DFT (LDA) run on GaIn₂Sb₃ [Imm2], (010) face, thickness t = 6.8 Å (remark: doubtful: it includes the strain energy of another functional's geometry) finished: surface energy = 0.61 J/m²
PET-OMAD-S (machine-learned potential) run on Ru₅Si₄Ta [P4/mmm], (110) face, thickness t = 4.1 Å finished: surface energy = 2.13 J/m²
r2SCAN+rVV10 run on Ti3Ru [Immm], (010) surface, 8.9 Å film finished: surface energy = 2.43 J/m²
MACE-MPA-0 (machine-learned potential) run on GeNiRu₂Si₂ [P4/mmm], (110) face, thickness t = 8.4 Å finished: surface energy = 1.01 J/m²
DFT-PBEsol run on CaMg5Sn6 [C2/m], (010) surface, 21.5 Å film finished: surface energy = 0.60 J/m²
r2SCAN+D3(BJ)-ATM run on KO [Cmce], (110) surface, 7.2 Å film finished: surface energy = 0.50 J/m²
DFT-PBEsol run on ordered Mg₀.₂Cd₀.₄Zn₀.₄S [Imm2], (100) face, thickness t = 7.9 Å finished: surface energy = 0.48 J/m²
r2SCAN+rVV10 run on IrNi [I4₁/amd], (001) face, thickness t = 5.6 Å (remark: doubtful: it includes the strain energy of another functional's geometry) finished: surface energy = 3.46 J/m²
r2SCAN+SOC run on SrLaCuSe3 [P21/m], (010) surface, 10.3 Å film (remark: doubtful: it includes the strain energy of another functional's geometry) finished: surface energy = 0.74 J/m²
r2SCAN+D3(BJ)-ATM run on ordered LiBa₀.₅Sr₀.₅Sb [P-3m1], (11-20) face, thickness t = 9.7 Å finished: surface energy = 0.73 J/m²
N12 run on LaMg₂Pt₂ [I4/mmm], (100) face, thickness t = 8.1 Å (remark: doubtful: it includes the strain energy of another functional's geometry) finished: surface energy = 1.19 J/m²
DFT-r2SCAN run on PRbZn [P6₃/mmc], (11-20) face, thickness t = 6.1 Å finished: surface energy = 0.50 J/m²